Computed values

| Formula | Space group | System | Functional | Remark | Result | observed |
|---|---|---|---|---|---|---|
| Y<sub>3</sub>ZnGa<sub>2</sub> (110) | P4/mmm, no. 123 | 5.0 Å thin film | HSE12s | doubtful | mean density of states in a window of roughly ±0.2 eV centred on E<sub>F</sub> 0.838 states/eV per atom | - |
| FeIr<sub>6</sub>Ga<sub>5</sub> | C2/m, no. 12 | point defect Ni<sub>Ir</sub> (next to 1 Fe and 7 Ga), on 1 of 12 sublattice sites | r²SCAN+rVV10 | - | mean density of states in a window of roughly ±0.4 eV centred on E<sub>F</sub> 0.362 states/eV per atom; spin polarization P close to the Fermi level -12.09 %; M<sub>tot</sub> per cell 7.673 μB; largest local magnetic moment (spin contribution) 3.391 μB | - |
| TiWGe2Si2 | F222 | - | r2SCAN | - | lattice parameter a 4.740 Å; unit-cell edge length b 8.555 Å; c 8.634 Å; theoretical density 8.216 g/cm3; average nearest-neighbor distance 2.539 Å; mean interatomic distance between tungsten and its 10 nearest neighbouring atoms 2.718 Å | - |
| Sn<sub>2</sub>PbCdS<sub>4</sub> | P4/mmm, no. 123 | - | PBEsol | - | ΔH<sub>f</sub> -0.5 eV/atom | - |
| KInW<sub>2</sub>O<sub>8</sub> | P-3m1, no. 164 | neutral point defect V<sub>O</sub> (3-fold site), 36 atoms/cell | r2SCAN | - | mean outward displacement of first-shell atoms from the defect site -0.431 Å; largest displacement of a host atom 0.921 Å | - |
| Sc<sub>3</sub>Pd<sub>4</sub>Ag | R-3m, no. 166 | neutral point defect V<sub>Sc</sub> (14-fold site), supercell size: 32 atoms, reference: pure elements | optB88-vdW | doubtful: it includes the strain energy of another functional's geometry | defect formation enthalpy ΔH<sub>f</sub> 2.6 eV | - |
| In5GaP4Sb2 | P3m1 | neutral In vacancy (site 5 of 5), 36-atom cell | LDA | doubtful: the moment doesn't fit the electron count, so bands are partly filled on this k-mesh | M<sub>tot</sub> per cell 0.526 μB; largest local magnetic moment (spin contribution) 0.090 μB | - |
| GeSi<sub>5</sub> | Amm2, no. 38 | point defect C<sub>Ge</sub>, on 1 of 12 sublattice sites | HSE06 | - | calculated largest gap near E<sub>F</sub> 0.948 eV; calculated energy gap between occupied and unoccupied states 0.948 eV | - |
| Mg<sub>2</sub>AgO<sub>6</sub>I | R3, no. 146 | neutral point defect Mg<sub>i</sub>, supercell size: 40 atoms, reference: pure elements | LDA | doubtful: it includes the strain energy of another functional's geometry | defect formation enthalpy ΔH<sub>f</sub> -3.5 eV | - |
| Sc<sub>6</sub>O<sub>5</sub> | C2/m, no. 12 | neutral point defect V<sub>Sc</sub> (site 1 of 2), 33-atom supercell, O-rich conditions | LDA | doubtful: it includes the strain energy of another functional's geometry | defect formation enthalpy ΔH<sub>f</sub> -4.2 eV | - |
| BaCa3Au2O4Cl2 | Pm | - | TM | doubtful | average electron effective mass 0.74 mₑ | - |
| Sr2AgO2Br | R-3m | Pb substituting for Ag, 1 in 4 | r2SCAN | - | lattice parameter a 4.021 Å; c 30.14 Å; average of the 2 shortest interatomic distances from the doping site 2.258 Å; atomic volume change ΔΩ/Ω<sub>0</sub> 1.141 % | - |
| ordered CsFeI<sub>2.5</sub>Br<sub>0.5</sub> | Cm, no. 8 | - | SCAN+rVV10 | doubtful: it includes the strain energy of another functional's geometry | ΔH<sub>f</sub> -1.2 eV/atom | - |
| AgCd2GaSe4 | I-42m | - | vdW-DF3-opt2 | - | calculated largest gap near E<sub>F</sub> 0.287 eV; calculated energy gap between occupied and unoccupied states 0.287 eV | AgCd2GaSe4 (phase not stated): band gap 1.7 eV (293 K, approximate value) |
| Sc<sub>2</sub>SiS | - | (11-20) thin film, ~7 Å thick ({110} of the parent cubic lattice) | mTASK | - | work function φ 3.4 eV | - |
| K<sub>2</sub>Te<sub>3</sub> | Pnma, no. 62 | point defect Na<sub>K</sub>, on 1 of 24 sublattice sites | HSE06 | - | calculated largest gap near E<sub>F</sub> 1.330 eV; calculated energy gap between occupied and unoccupied states 1.330 eV | - |
| LaAuO | P4/nmm, no. 129 | - | LDA | doubtful: it includes the strain energy of another functional's geometry | ΔH<sub>f</sub> -2.3 eV/atom | - |
| Rh<sub>3</sub>In<sub>4</sub> (0001) | R-3m, no. 166 | 14.5 Å thin film | MVS | - | mean density of states in a window of roughly ±0.2 eV centred on E<sub>F</sub> 0.469 states/eV per atom | - |
| RbSbF3Br | P-1 | (010) surface, 13.6 Å film | HISS | - | IP 6.9 eV | - |
| Cs<sub>2</sub>MnF<sub>5</sub> | P4/mmm, no. 123 | point defect Mg<sub>Mn</sub>, on 1 of 4 sublattice sites | PBEsol | not the ground state | substitution energy E<sub>sub</sub> -3.0 eV | - |
| Ir<sub>3</sub>Zn (100) | Imm2, no. 44 | 5.4 Å thin film | r2SCAN | doubtful: it includes the strain energy of another functional's geometry | surface formation energy 2.6 J/m² | - |
| Au<sub>3</sub>Ag<sub>2</sub>In<sub>3</sub> | P6<sub>3</sub>/mcm, no. 193 | - | r2SCAN | - | calculated E<sub>g</sub> 0.0 eV | - |
| Y<sub>8</sub>As<sub>3</sub>Te<sub>4</sub>Se | R-3m, no. 166 | neutral point defect V<sub>Y</sub> (next to 3 As and 3 Te), 32 atoms/cell | HSE06 | - | mean density of states in a window of roughly ±0.4 eV centred on E<sub>F</sub> 0.293 states/eV per atom | - |
| BaPb<sub>2</sub>Zr<sub>3</sub>O<sub>9</sub> | C2, no. 5 | - | r²SCANh | doubtful: it includes the strain energy of another functional's geometry | mixing enthalpy with respect to Amm2 PbZrO<sub>3</sub> and Amm2 BaZrO<sub>3</sub> 2.818 meV per atom | - |
| Ti<sub>6</sub>RuFe | - | (100) thin film, t<sub>film</sub> ≈ 11 Å, surface ∥ parent {110}_tet, Mn replacing the outermost Fe | PBEsol | - | average nearest-neighbor distance 2.564 Å; separation of the outermost nuclei along the surface normal 8.431 Å; first-neighbor distance from a substitutional site to the film's host atoms 2.459 Å | - |
| YOs<sub>2</sub>Si<sub>2</sub> | I4/mmm, no. 139 | neutral point defect Os<sub>Si</sub>, supercell size: 25 atoms, reference: pure elements | BEEF-vdW | doubtful: it includes the strain energy of another functional's geometry | defect formation enthalpy ΔH<sub>f</sub> 2.6 eV | - |
| V5WRu4 | P4/mmm | (110) surface, 8.5 Å film | r2SCAN | - | work function φ 4.8 eV | - |
| NbSiSe | P4/nmm, no. 129 | neutral point defect V<sub>Se</sub>, 48 atoms/cell | HSE06+D3(BJ) | - | mean density of states in a window of roughly ±0.4 eV centred on E<sub>F</sub> 0.335 states/eV per atom | - |
| In<sub>6</sub>AlAs<sub>4</sub>Sb<sub>3</sub> | Cm, no. 8 | point defect Pb<sub>In</sub> (site 3 of 6), on 1 of 18 sublattice sites | HSE06 | - | calculated energy gap between occupied and unoccupied states 0.000 eV | - |
| ordered Ga<sub>0.75</sub>Al<sub>0.25</sub>N | I-42m, no. 121 | neutral point defect V<sub>Al</sub>, 32 atoms/cell | r2SCAN | - | M<sub>tot</sub> per cell 3 μB; largest local magnetic moment (spin contribution) 0.500 μB | - |
| TaO | Pm-3m | (110) surface, 15.8 Å film | HISS | - | mean density of states in a window of roughly ±0.2 eV centred on E<sub>F</sub> 0.215 states/eV per atom | - |
| MnFeAl<sub>2</sub> (110) | Fm-3m, no. 225 | 4.1 Å thin film | rev-vdW-DF2+SOC | doubtful: it includes the strain energy of another functional's geometry | surface formation energy 1.9 J/m² | - |